Task: estimate the r2SCAN+rVV10 on rescaled PBEsol geometries result for the F adatom on the (111) surface of Ir [No. 225] (unreconstructed, with the B step (close-packed, with a triangular microfacet), on the vicinal (332) surface with terraces 12.5 Å wide, one F per 8.1 Å of step) (remark: this method missed its lab check).
Answer: E_terrace − E_step (total energies at the most stable site of each kind, positive if the step is preferred) 0.50 eV, change in step line energy upon F segregation from the terrace to the step edge -62 meV/Å, log10 of the step-to-terrace site occupancy ratio (most stable site of each, dilute Boltzmann estimate at 25 °C) 8.5, log10 of the step-to-terrace site occupancy ratio (most stable site of each, dilute Boltzmann estimate at 200 °C) 5.4 and log10 of the step-to-terrace site occupancy ratio (most stable site of each, dilute Boltzmann estimate at 400 °C) 3.8